Sr3VMoO7 in I4mm
functional: r2SCAN meta-GGA
remark: doubtful: it includes the strain energy of another functional's geometry
formation energy: -2.9 eV/atom

Ba2ZrS4 in I4/mmm
functional: GGA-PBE
formation energy: -1.9 eV/atom

Nb3VO8 in C2/m
functional: GGA-PBEsol
formation energy: -2.6 eV/atom

SmMnCo3B in P6/mmm
functional: GGA-PBE
formation energy: -0.3 eV/atom

Hf2ZrCN2 in C2/m, C2/m order
functional: PW91
remark: doubtful: it includes the strain energy of another functional's geometry
formation energy: -1.6 eV/atom

Cs2AuF4 in I4/mmm
functional: PET-MAD-S 1.6 (machine-learned potential)
formation energy: -2.2 eV/atom

AlBNAs in Pmm2
functional: PW91
remark: doubtful: it includes the strain energy of another functional's geometry
formation energy: -0.3 eV/atom

Ag3VO4 in I-42m
functional: r2SCAN meta-GGA
formation energy: -1.2 eV/atom